A (100)-oriented surface of CuZrF$_{6}$ (copper(II) hexafluorozirconate) (C2/m, monoclinic) (8.6 Å thick) was studied in HSE06, where its max. atomic spin moment m$_{s}$ equals 0.859 μB. Within HSE06, the (110) surface of LiTiSi2O6 (C2/c) (12.6 Å film) is found to have a max. atomic spin moment m$_{s}$ of 0.749 μB. Within r2SCAN+rVV10, a (100)-oriented surface of MnMgRbCl$_{6}$ (C2, monoclinic) (13.0 Å thick) is found to have a max. atomic spin moment m$_{s}$ of 3.755 μB. Within PBEsol, a neutral V$_{O}$ center (site 3 of 4) in Pb$_{2}$UTeO$_{8}$ (P2$_{1}$/c, monoclinic) (calculated in a cell of 24 atoms) (remark: doubtful) is found to have a max. atomic spin moment m$_{s}$ of 1.045 μB. Within SCAN+rVV10, Nb$_{6}$Fe$_{6}$SO$_{23}$ (P1, triclinic) (remark: not the ground state) is found to have a max. atomic spin moment m$_{s}$ of 4.133 μB. Within HSE06, perovskite CrEuO$_{3}$ (remark: not the ground state) is found to have a max. atomic spin moment m$_{s}$ of 6.005 μB. Within GAM, Cu$_{2}$MgP$_{2}$O$_{8}$ (P1, triclinic) is found to have a max. atomic spin moment m$_{s}$ of 0.547 μB. The (010) surface of Rb2NaMnO4 (P21/m) (11.9 Å film) was studied in HSEsol, where its max. atomic spin moment m$_{s}$ equals 1.632 μB. A neutral Hf$_{i}$ center in HfLa$_{2}$O$_{5}$ (C2/c, monoclinic) (calculated in a cell of 48 atoms) was studied in CAM-B3LYP (remark: doubtful: differences from other cells or methods may come from unequal k-meshes, smearings or other settings), where its max. atomic spin moment m$_{s}$ equals 0.478 μB. Within CAM-B3LYP, a Ru$_{Ti}$ center in TiTlCs$_{2}$Cl$_{6}$ (Fm$\bar{3}$m, cubic) (1 out of 4) is found to have a max. atomic spin moment m$_{s}$ of 0.594 μB. Within r2SCAN, a Hf$_{Cu}$ center in wurtzite-stannite Cu$_{2}$MgSiS$_{4}$ (1 out of 8) (remark: doubtful: differences from other cells or methods may come from unequal k-meshes, smearings or other settings) is found to have a max. atomic spin moment m$_{s}$ of 0.328 μB. A (11$\bar{2}$0)-oriented surface of ReCsCl$_{6}$ (R$\bar{3}$, rhombohedral) (4.7 Å thick) was studied in LDA, where its max. atomic spin moment m$_{s}$ equals 1.327 μB. Within LDA, Cr$_{2}$FeKO$_{8}$ (C2/m, monoclinic) (remark: not the ground state) is found to have a max. atomic spin moment m$_{s}$ of 3.977 μB. Within HSE06, VK$_{2}$Br$_{6}$ (C2/m, monoclinic) is found to have a max. atomic spin moment m$_{s}$ of 1.067 μB. Within LAK, Cr$_{2}$CaO$_{6}$ (C2/m, monoclinic) is found to have a max. atomic spin moment m$_{s}$ of 1.139 μB. Within LDA, a neutral Pb-on-Se antisite (site 2 of 2) in Pb4SSe3 (Imm2) (32-atom cell) is found to have a max. atomic spin moment m$_{s}$ of 0.020 μB. A neutral V$_{Cs}$ center (10-fold site) in CdCs$_{3}$Cl$_{5}$ (I4/mcm, tetragonal) (calculated in a cell of 36 atoms) was studied in r2SCAN, where its max. atomic spin moment m$_{s}$ equals 0.220 μB. Within PBEsol, the (001) surface of TlFeBr4 (Pnna) (15.2 Å film) (remark: not the ground state) is found to have a max. atomic spin moment m$_{s}$ of 3.640 μB. Within HSE06, a N$_{Se}$ center (site 5 of 7) in ReW$_{3}$SSe$_{7}$ (Pm, monoclinic) (7.14% N-doped) is found to have a max. atomic spin moment m$_{s}$ of 0.284 μB. A neutral v$_{V}$ center (site 1 of 2) in V$_{2}$HfCaO$_{8}$ (I$\bar{4}$m2, tetragonal) (calculated in a cell of 36 atoms) was studied in PBEsol (remark: doubtful: two programs disagree under PBEsol), where its max. atomic spin moment m$_{s}$ equals 0.758 μB. A neutral V$_{B}$ center (3-fold site) in CaB$_{2}$S$_{4}$ (Cc, monoclinic) (calculated in a cell of 42 atoms) was studied in r2SCAN+D4 (remark: doubtful: the result may have an error that comes from the set-up or the analysis), where its max. atomic spin moment m$_{s}$ equals 0.274 μB. Within vdW-DF2, W$_{6}$Mg$_{12}$O$_{29}$N (Cm, monoclinic) is found to have a max. atomic spin moment m$_{s}$ of 0.492 μB. A (010)-oriented surface of MnCoY$_{2}$O$_{6}$ (P2$_{1}$/c, monoclinic) (5.6 Å thick) was studied in r2SCAN+rVV10, where its max. atomic spin moment m$_{s}$ equals 3.200 μB. The (100) surface of EuFCl (P4/nmm) (10.1 Å film) was studied in HSEsol, where its max. atomic spin moment m$_{s}$ equals 6.740 μB.